First-principles data

Compound, Space group, Case, Method, Result, observed
cubic Ir2CuS4, -, -, r2SCAN+rVV10, D_calc 8.09 g/cm³; energy relative to competing phases -15 meV/atom; crystal binding energy relative to isolated atoms 5.01 eV atom⁻¹; DOS at the Fermi level 0.54 per eV per atom, density 7.84 g/cm³ (cuproiridisite)
Ag5RhY6, Cmmm, -, DFT (r2SCAN), D_calc 7.03 g/cm³; energy relative to competing phases 3 meV/atom; crystal binding energy relative to isolated atoms 4.12 eV atom⁻¹; DOS at the Fermi level 0.63 per eV per atom, -
BC18O2F15, P-1, -, r2SCAN+rVV10, D_calc 2.13 g/cm³; energy relative to competing phases 392 meV/atom; crystal binding energy relative to isolated atoms 5.46 eV atom⁻¹, -
Ti2Mn3Li4O10, P-1, -, r2SCAN+U, D_calc 3.88 g/cm³; energy relative to competing phases 86 meV/atom, -
Pt32N, Pm-3m, spin-unpolarized, DFT (r2SCAN), D_calc 20.81 g/cm³; crystal binding energy relative to isolated atoms 5.54 eV atom⁻¹; DOS at the Fermi level 1.626 per eV per atom, -
Ti7TcO40S8, P1, -, DFT (r2SCAN), D_calc 2.99 g/cm³; energy relative to competing phases -1 meV/atom; crystal binding energy relative to isolated atoms 5.27 eV atom⁻¹, -
Au5Sc4Ca, P4/mmm, -, DFT (r2SCAN), D_calc 9.96 g/cm³; energy relative to competing phases 4 meV/atom; crystal binding energy relative to isolated atoms 4.36 eV atom⁻¹; DOS at the Fermi level 0.56 per eV per atom, -
Al2ZnSe2S2, C2, -, r2SCAN+rVV10, D_calc 3.66 g/cm³; energy relative to competing phases 18 meV/atom; crystal binding energy relative to isolated atoms 4.04 eV atom⁻¹, -
Al8As7N, F-43m, -, r2SCAN+rVV10, D_calc 3.77 g/cm³; energy relative to competing phases 163 meV/atom; crystal binding energy relative to isolated atoms 4.09 eV atom⁻¹, -
TaCuRb2S4, Fddd, -, r2SCAN+rVV10, D_calc 4.11 g/cm³; energy relative to competing phases -13 meV/atom; crystal binding energy relative to isolated atoms 4.58 eV atom⁻¹, -
BaTeS3, Pnma, -, DFT (r2SCAN), D_calc 4.12 g/cm³; energy relative to competing phases -44 meV/atom; crystal binding energy relative to isolated atoms 3.70 eV atom⁻¹, -
AgNa2F4, P21/c, -, DFT (r2SCAN), D_calc 4.06 g/cm³; energy relative to competing phases -12 meV/atom; crystal binding energy relative to isolated atoms 3.49 eV atom⁻¹, -
Be2RhMn, Fm-3m, -, DFT (r2SCAN), D_calc 6.92 g/cm³; energy relative to competing phases 4 meV/atom; crystal binding energy relative to isolated atoms 4.56 eV atom⁻¹; DOS at the Fermi level 0.25 per eV per atom, -
Ti2LiO4, P2/m, -, r2SCAN+U, D_calc 3.69 g/cm³; energy relative to competing phases 71 meV/atom, -
Al4La, I4/mmm, -, r2SCAN+rVV10, D_calc 3.89 g/cm³; energy relative to competing phases 9 meV/atom; crystal binding energy relative to isolated atoms 4.22 eV atom⁻¹; DOS at the Fermi level 0.50 per eV per atom, "density 4.08 g/cm³ (tetragonal, X-ray density)"
Au2Pd5Y, I4/mmm, -, DFT (r2SCAN), D_calc 12.61 g/cm³; energy relative to competing phases 17 meV/atom; crystal binding energy relative to isolated atoms 4.43 eV atom⁻¹; DOS at the Fermi level 0.35 per eV per atom, -
NbTaO5, Pnma, -, DFT (r2SCAN), D_calc 4.70 g/cm³; energy relative to competing phases 89 meV/atom; crystal binding energy relative to isolated atoms 6.99 eV atom⁻¹, -
La3RhO6, R-3, -, DFT (r2SCAN), D_calc 6.60 g/cm³; energy relative to competing phases 61 meV/atom; crystal binding energy relative to isolated atoms 6.39 eV atom⁻¹, -
MoMg3N4, Pmn21, -, r2SCAN+rVV10, D_calc 3.68 g/cm³; energy relative to competing phases -62 meV/atom; crystal binding energy relative to isolated atoms 4.86 eV atom⁻¹, -
Pt17BeO36, P-3m1, -, optB86b-vdW, D_calc 10.31 g/cm³; energy relative to competing phases 92 meV/atom; DOS at the Fermi level 0.35 per eV per atom, -
Pd2Sr3, R-3, -, DFT (r2SCAN), D_calc 5.09 g/cm³; energy relative to competing phases -17 meV/atom; crystal binding energy relative to isolated atoms 3.25 eV atom⁻¹; DOS at the Fermi level 0.39 per eV per atom, -
NbScO4, I41md, spin-unpolarized, DFT (r2SCAN), D_calc 4.70 g/cm³; crystal binding energy relative to isolated atoms 6.96 eV atom⁻¹, -
Bi2WO10Te2, C2/c, -, r2SCAN+rVV10, D_calc 7.93 g/cm³; energy relative to competing phases -10 meV/atom; crystal binding energy relative to isolated atoms 4.73 eV atom⁻¹, -
Ca3Fe3N5, P-1, -, DFT (r2SCAN), D_calc 4.07 g/cm³; energy relative to competing phases -60 meV/atom; crystal binding energy relative to isolated atoms 4.75 eV atom⁻¹, -
OsMo2B2, P4/mbm, -, DFT (r2SCAN), D_calc 12.08 g/cm³; energy relative to competing phases 156 meV/atom; crystal binding energy relative to isolated atoms 6.62 eV atom⁻¹; DOS at the Fermi level 0.46 per eV per atom, -
Mg5CuO6, C2/m, -, DFT (r2SCAN), D_calc 4.16 g/cm³; energy relative to competing phases 42 meV/atom; crystal binding energy relative to isolated atoms 5.02 eV atom⁻¹, -
Ag2CdSiTe2Se2, C2, -, r2SCAN+rVV10, D_calc 5.73 g/cm³; crystal binding energy relative to isolated atoms 3.15 eV atom⁻¹, -
Sc2BiTe, Pbcm, -, DFT (PBEsol), D_calc 6.88 g/cm³; energy relative to competing phases -11 meV/atom; DOS at the Fermi level 0.55 per eV per atom, -
PdU2C2, I4/mmm, -, r2SCAN+rVV10, D_calc 12.83 g/cm³; energy relative to competing phases 51 meV/atom; crystal binding energy relative to isolated atoms 6.68 eV atom⁻¹; DOS at the Fermi level 0.71 per eV per atom, -
InTl3O6, R-3, -, r2SCAN+rVV10, D_calc 9.54 g/cm³; energy relative to competing phases 19 meV/atom; crystal binding energy relative to isolated atoms 3.74 eV atom⁻¹, -
InPd2Ho6, Immm, -, DFT (r2SCAN), D_calc 9.31 g/cm³; energy relative to competing phases 8 meV/atom; DOS at the Fermi level 0.65 per eV per atom, -
GaEu2Si, Amm2, -, r2SCAN+rVV10, D_calc 6.41 g/cm³; energy relative to competing phases 11 meV/atom; crystal binding energy relative to isolated atoms 3.79 eV atom⁻¹; DOS at the Fermi level 0.93 per eV per atom, -